Computed values

| crystal | system | method | remark | result |
|---|---|---|---|---|
| CHCCHO(a) → CHCCO(a) + H(a) on the Rh(100) facet | - | r2SCAN+rVV10//rev-vdW-DF2 | the same calculation in rev-vdW-DF2 missed its lab check | activation energy (Ea) relative to the adsorbed reactant state 1.01 eV; transition-state energy referenced to the vapour-phase reactant -3.58 eV |
| reaction iPr-amd* → CH3CH(CH3)NC(CH3)NC(CH3)CH3* + H* on Al/Cu-terminated θ-CuAl2(101) | iPr-amd: N,N'-diisopropylacetamidinate | rev-vdW-DF2 | this method missed its lab check; the barrier may be too low, as DFT didn't follow the whole path | activation energy (Ea) relative to the adsorbed reactant state 1.40 eV |